DFT results

compound & symmetry & system & method & remark & result \\
\hline
Mg$_{3}$SeS$_{2}$ & #71 & sulfur vacancy (VS) & DD-RSH-CAM & further charges may be stable & transition level above valence band (+2/+1) 2.29 eV; transition level below conduction band (+2/+1) 1.48 eV; transition level above valence band (+1/0) 2.65 eV; transition level below conduction band (+1/0) 1.12 eV \\
Al$_{2}$Se$_{3}$ & #9 & aluminum-on-selenium antisite defect (AlSe), Wyckoff site 4a, x = 0.15, y = 0.25, z = 0.89 & r2SCAN+rVV10 with HSE06 band edges & further charges may be stable & transition level above valence band (+3/+2) 0.44 eV; transition level below conduction band (+3/+2) 2.53 eV; transition level above valence band (+2/+1) 0.72 eV; transition level below conduction band (+2/+1) 2.25 eV; transition level above valence band (+1/0) 1.33 eV; transition level below conduction band (+1/0) 1.64 eV \\
zinc-blende InP & F-43m & Se on P's site next to a vacancy of P & HSE06 & at or just beyond a band edge in HSE06 & transition level above valence band (+4/+2) -0.07 eV; transition level below conduction band (+4/+2) 1.42 eV \\
CuPt-ordered GaAs$_{0.5}$P$_{0.5}$ & - & oxygen at the phosphorus position (OP) & r2SCAN with HSE06 band edges & further charges may be stable & transition level above valence band (+1/-1) 0.92 eV; transition level below conduction band (+1/-1) 0.94 eV \\